Simulation summary

RPBE run on grain-boundary diffusion of interstitial N along the Σ3 (111)[11̄0] STGB of CsCl-type IrAl (remark: not checked against measurements) finished: segregation energy from the same defect in bulk IrAl (negative if bound) = -1.99 eV